Calculated properties

[transition-state theory on optB88-vdW//r2SCAN+rVV10] a-SiO₂ with an OH site density of 4.1 sites/nm², reaction O-H* + SiMe(NMe2)3 → O-SiMe(NMe2)2* + HNMe2 (SiMe(NMe2)3 = tris(dimethylamino)(methyl)silane), A = 1.45 nm², P = 10 Pa (remark: r2SCAN+rVV10 missed its lab check on sticking probabilities; one patch of a glass that a learned potential made; the slab has a lower form): lg(r_net / s⁻¹) per site, competing pathways excluded, T = 150 °C = 2.4, lg(r_net / s⁻¹) per site, competing pathways excluded, T = 250 °C = 1.4, lg(r_net / s⁻¹) per site, competing pathways excluded, T = 350 °C = 0.5, lg(r_net / s⁻¹) per site, competing pathways excluded, T = 450 °C = -0.1
[transition-state theory on r2SCAN+rVV10] bare W(110) slab, reaction [S]* + Hf(NEtMe)4 → NEtMe* + [S]Hf(NEtMe)3* (Hf(NEtMe)4 = tetrakis(ethylmethylamido)hafnium) at a full inhibitor layer of butanethiol (bound by BuSH → C4H9* + S* + ½ H2; 2.7 per nm²), A = 1.48 nm², P = 10 Pa (remark: not checked against measurements; an unconfirmed saddle; the product can fall back, so it assumes a further step that takes 1 s; with estimated vibrations): lg(r_net / s⁻¹) per site, competing pathways excluded, T = 150 °C = -14.5, lg(r_net / s⁻¹) per site, competing pathways excluded, T = 250 °C = -15.0, lg(r_net / s⁻¹) per site, competing pathways excluded, T = 350 °C = -15.9
[transition-state theory on optB88-vdW//r2SCAN+rVV10] amorphous Si₃N₄ surface with 4.3 NH₂ and 4.3 NH groups per nm² after MoCl₅ reacts with N-H* to form N-MoCl₄* and release HCl, reaction MoCl4* + H2 → MoHCl3* + HCl, A = 1.16 nm², P = 10 Pa (remark: not checked against measurements; its edge-sharing tetrahedra may be unusually reactive; one patch of a glass that a learned potential made; the adsorbed by-product has given its proton to another atom; the precursor's own reaction is doubtful; the slab has a lower form): lg(r_net / s⁻¹) per site, competing pathways excluded, T = 150 °C = -10.0, lg(r_net / s⁻¹) per site, competing pathways excluded, T = 250 °C = -7.7, lg(r_net / s⁻¹) per site, competing pathways excluded, T = 350 °C = -6.1, lg(r_net / s⁻¹) per site, competing pathways excluded, T = 450 °C = -5.0
[transition-state theory on r2SCAN+rVV10] a-Al₂O₃ with an OH site density of 7.2 sites/nm², reaction C4H12NOSi* + H2O → C4H13NOSi + OH* at a full inhibitor layer of bis(dimethylamino)dimethylsilane (bound by SiMe2(NMe2)2 + H* → SiC4H12N* + C2H7N; 1.8 per nm²), A = 1.11 nm², P = 10 Pa (remark: this method missed its lab check on layers' densities and losses; one patch of a glass that a learned potential made; the slab has a lower form): lg(r_net / s⁻¹) per site, competing pathways excluded, T = 150 °C = -4.0, lg(r_net / s⁻¹) per site, competing pathways excluded, T = 250 °C = -2.5, lg(r_net / s⁻¹) per site, competing pathways excluded, T = 350 °C = -2.0, lg(r_net / s⁻¹) per site, competing pathways excluded, T = 450 °C = -1.6
[transition-state theory on optB88-vdW//r2SCAN+rVV10] bare Ru(0001) slab, reaction AlMe3 → AlMe2* + Me* (AlMe3 = trimethylaluminium) at a full inhibitor layer of (dimethylamino)trimethylsilane (bound by SiMe3(NMe2) → SiC5H14N* + ½ H2; 1.9 per nm²), less one molecule per cell,, A = 1.57 nm², P = 10 Pa (remark: not checked against measurements; from a constrained structure, not a true saddle; the product can fall back, so it assumes a further step that takes 1 s; with estimated vibrations): lg(r_net / s⁻¹) per site, competing pathways excluded, T = 150 °C = 2.4, lg(r_net / s⁻¹) per site, competing pathways excluded, T = 250 °C = 2.0, lg(r_net / s⁻¹) per site, competing pathways excluded, T = 350 °C = 0.9